DFT results

| formula | case | theory | remark | result |
|---|---|---|---|---|
| β-Si3N4(0001) with 6.0 NH2 and 6.0 NH per nm² | surface N atom (bonded to H and Si, and to Hf of the adsorbate; level with the adsorbate-free surface's top heavy atom) beside the adsorbed product of the step N-H* + N-Hf(NH2)3* → (N)2Hf(NH2)2* + NH3 (earlier: HfCl4 binds at N-H and loses Cl as HCl, then NH3 replaces the grafted group's Cl with NH2, releasing HCl (three times)), coverage 0.67 per nm² | r2SCAN+rVV10 | the product may have lower forms | bond length N-H 1.02 Å; bond length N-Si 1.73 Å; bond length N-Hf (to the adsorbate) 2.08 Å |
| hydroxylated (-111) surface of monoclinic HfO2 with 2.3 terminal and 2.3 bridging OH groups per nm² | N atom (bonded to 2 H and C, and to Hf of the surface) of intact adsorbed (3-aminopropyl)triethoxysilane, adsorption density 0.76 nm⁻² | r2SCAN+rVV10 | partly dissociated, with a bond stretched by over 18%; a bond of the surface opens | bond length N-H 1.02 Å; bond length N-C 1.48 Å; bond length N-Hf (to the surface) 2.35 Å; height above the adsorbate-free surface's top heavy atom 0.7 Å |
| amorphous SiO2 with 4.1 OH per nm² | N atom (in C6H20AlN3; bonded to H, 2 C and Al) of reacted Al(NMe2)3 (turned into C6H20AlN3 (with H2 from the slab, on O)), coverage 0.69 per nm² | r2SCAN+rVV10 | one small patch, and a learned potential made the glass; the surface is metastable, as it has a lower form; other products may be lower | bond length N-H 1.02 Å; bond length N-C 1.49 Å; bond length N-Al 1.99 Å; height above the adsorbate-free surface's top heavy atom -0.5 Å |
| clean AlN(10-10) surface | surface N atom (bonded to H and 3 Al; level with the adsorbate-free surface's top heavy atom) beside reacted acetic acid (split into C2H3O2 (on Al) and H (on N)), adsorption density 1.08 nm⁻² | r2SCAN+rVV10 | other products may be lower | bond length N-H 1.02 Å; shortest bond length N-Al 1.89 Å; longest bond length N-Al 1.91 Å |